DFT results

## CF on Cu2WS4
r2SCAN+rVV10 with HSE06 band edges results
conduction band offset of the top layer with respect to the bottom layer: -0.223 eV

## 2D heterostructure MoSeTe/Bi2Te2S
r2SCAN+rVV10 with HSE06 band edges results
remark: unreliable, as it has next to no gap
conduction band offset of the top layer with respect to the bottom layer: 1.46 eV

## 2D heterostructure ScOBr/PtTeS
r2SCAN+rVV10 with HSE06 band edges results
conduction band offset of the top layer with respect to the bottom layer: 2.00 eV

## 2D heterostructure WTe2/PtS2
r2SCAN+rVV10 with HSE06 band edges results
conduction band offset of the top layer with respect to the bottom layer: 0.536 eV

## Mo0.25W0.75Se2 on Sb2Te3
r2SCAN+rVV10 with HSE06 band edges results
conduction band offset of the top layer with respect to the bottom layer: 0.831 eV

## 2D heterostructure MoSi2N4/SnS
r2SCAN+rVV10 with HSE06 band edges results
conduction band offset of the top layer with respect to the bottom layer: -0.711 eV

## 2D heterostructure WS2/ZrSSe
r2SCAN+rVV10 with HSE06 band edges results
conduction band offset of the top layer with respect to the bottom layer: 1.11 eV

## PtSeTe on SnSe2
r2SCAN+rVV10 with HSE06 band edges results
remark: unreliable, as it has next to no gap
conduction band offset of the top layer with respect to the bottom layer: 1.03 eV

## 2D heterostructure HfNCl/SnS2
r2SCAN+rVV10 with HSE06 band edges results
conduction band offset of the top layer with respect to the bottom layer: 0.827 eV

## 2D heterostructure LaOCl/SiH
r2SCAN+rVV10 with HSE06 band edges results
conduction band offset of the top layer with respect to the bottom layer: 0.490 eV

## 2D heterostructure GaS/GaTe
r2SCAN+rVV10 with HSE06 band edges results
conduction band offset of the top layer with respect to the bottom layer: -0.0179 eV

## 2D heterostructure PtO2/HfSe3
r2SCAN+rVV10 with HSE06 band edges results
conduction band offset of the top layer with respect to the bottom layer: 0.0163 eV

## 2D heterostructure BiOCl/SnS2
r2SCAN+rVV10 with HSE06 band edges results
conduction band offset of the top layer with respect to the bottom layer: 0.248 eV

## ZrSe2 on GeS
r2SCAN+rVV10 with HSE06 band edges results
conduction band offset of the top layer with respect to the bottom layer: -1.69 eV

## 2D heterostructure PdSe2/MoTeS
r2SCAN+rVV10 with HSE06 band edges results
conduction band offset of the top layer with respect to the bottom layer: 0.963 eV

## 2D heterostructure LaOCl/MoTeS
r2SCAN+rVV10 with HSE06 band edges results
conduction band offset of the top layer with respect to the bottom layer: 2.59 eV